Calculated properties

Compound  Symmetry  Method  Remark  Result
V-Rh-Pd-Cu compound VRhPdCu  P4mm  r2SCAN  -  field gradient Vzz (V) 0.58 ×10²¹ V/m²; field gradient's asymmetry (V) 0.00; quadrupole coupling size (V) 0.735 MHz; highest NQR line (V) 0.157 MHz; field gradient Vzz (Rh) -5.86 ×10²¹ V/m²; field gradient's asymmetry (Rh) 0.00
Cu-Al compound Cu5Al3  Cmmm  r2SCAN  -  nearest neighbours (Cu–Al) 2.47 Å; nearest neighbours (Cu–Cu) 2.53 Å
Mn-Pt-Au compound MnPtAu2  P4/mmm  r2SCAN  -  colour CIELAB (L*) 83; colour CIELAB (a*) 2; colour CIELAB (b*) 0.00; colour CIELAB (C*) 2
scandium indium silicide Sc6InSi2  Immm  r2SCAN  -  bulk modulus 79 GPa
Ir-Bi compound IrBi2  Pnnm  r2SCAN+rVV10  -  states at the Fermi level per eV per atom of its element (Ir 5d) 0.32; states at the Fermi level per eV per atom of its element (Bi 6s) 0.019; states at the Fermi level per eV per atom of its element (Bi 6p) 0.33
lead tin telluride PbSnTe2  R-3m  r2SCAN+rVV10 shifted to the HSE06 gap  -  refractive index at 589 nm (across c) 4.81; refractive index at 589 nm (along c) 4.79
radium nickel hydride Ra3Ni2H12  P-3m1  r2SCAN  -  states at the Fermi level 0.074 per eV per atom
lead thulium indium bromide PbTmInBr6  P-31c  r2SCAN+rVV10  -  formation energy -1.43 eV per atom
Sr2NiRuO6  I4/m  r2SCAN+U  -  mean Bader charge (Sr) 1.64 e; mean Bader charge (Ni) 1.41 e; mean Bader charge (Ru) 2.22 e; mean Bader charge (O) -1.15 e
β-GaHO2  Pmn21  r2SCAN  -  mean Bader charge (Ga) 2.01 e; mean Bader charge (O) -1.32 e; mean Bader charge (H) 0.63 e
BiIO3Te  P21/c  r2SCAN+rVV10  -  bulk over shear modulus 1.81; longitudinal sound speed 2.72 km/s; transverse sound speed 1.54 km/s; mean sound speed 1.71 km/s; Debye temperature 185 K; minimum lattice thermal conductivity 0.43 W/(m K)
Sr-Mg-Au compound SrMg4Au  Pmma  r2SCAN  -  states at the Fermi level per eV per atom of its element (Sr 4d) 0.86; states at the Fermi level per eV per atom of its element (Au 5d) 0.038
sodium chromium selenide NaCr5Se8  C2/m  r2SCAN  -  nearest neighbours (Cr–Se) 2.48 Å; nearest neighbours (Na–Se) 3.32 Å
rubidium potassium thorium fluoride Rb2KThF8  I-4m2  r2SCAN  -  net magnetic moment 0.08 μB per atom
ordered Pd3Ga0.5Al0.5  P4/mmm  r2SCAN  -  mean interband ε2 from 800 to 2500 nm 28
Sc-Ru-Zn-Ga compound Sc4Ru2ZnGa  R-3m  r2SCAN  -  permittivity at 633 nm (ε1) 6.5; permittivity at 633 nm (ε2) 12
Ca-La-Ag compound Ca2LaAg6  P6/mmm  r2SCAN  -  interband ε2 (0.5 eV) 83; interband ε2 (0.75 eV) 28; interband ε2 (1 eV) 23; interband ε2 (1.25 eV) 18; interband ε2 (1.5 eV) 18; interband ε2 (2 eV) 9.7
Ba3N7P3  P2/c  HSE06  -  theoretical least direct gap 4.10 eV; theoretical band gap with spin-orbit coupling 3.92 eV
Co-Sn compound CoSn  Pnma  r2SCAN  With all its spins parallel, the crystal lies 54 meV per spin above this order in r2SCAN, which is far less than in the model. So its spins don't follow the model, and none of these values can be relied on  mean spins with what they induce (Co) 1.06 μB
Ca4ScTe5  I4/mmm  r2SCAN+rVV10  -  nearest neighbours (Sc–Te) 2.98 Å; nearest neighbours (Ca–Te) 3.08 Å
CaMnOSe  Pnma  r2SCAN  -  formation energy -2.12 eV per atom
manganese titanium selenide MnTiSe3  C2/m  r2SCAN  -  quadrupole coupling size (Ti) 4.04 MHz; highest NQR line (Ti) 0.862 MHz
MgO6TeZn2  C2/c  r2SCAN  -  electron density of states mass 0.35 m_e; effective density of conduction states at 300 K 5.2e+18 per cm³; distance to the next conduction band 1.93 eV; hole mass 4.2 m_e; hole density of states mass 4.4 m_e; effective density of valence states at 300 K 2.3e+20 per cm³
GaO3PS  P1  r2SCAN shifted to the HSE06 gap  -  refractive index at 589 nm (at 27° from b) 1.67; refractive index at 589 nm (at 3° from a) 1.76; refractive index at 589 nm (nearly perpendicular to the ab plane) 1.88
copper iron iridium oxide CuFeIrO6  C2/c  r2SCAN+U  -  net magnetic moment 0.00 μB per atom
C15H10KNO5  P21  r2SCAN+rVV10  -  volume 9.6 Å³ per atom
Ti2CoGa2  I41/amd  r2SCAN  -  mean Bader basin volume (Ti) 11.1 Å³; mean Bader basin volume (Co) 16.1 Å³; mean Bader basin volume (Ga) 18.5 Å³
strontium gadolinium ruthenium oxide Sr2GdRuO6  I4/m  r2SCAN  -  largest spin moment within a sphere 6.80 μB
gallium sulfide GaS2  P-1  r2SCAN+rVV10  -  mean electron effective mass 0.43 electron masses
V-Co-Ga compound VCo4Ga5  P4/mmm  r2SCAN  -  mean Bader basin volume (V) 12.4 Å³; mean Bader basin volume (Co) 11.9 Å³; mean Bader basin volume (Ga) 12.5 Å³
ClHTeZr  R3m  r2SCAN+rVV10  -  formation energy -1.30 eV per atom
K2NpO4(O2)  C2/m  HSE06  -  theoretical band gap 2.57 eV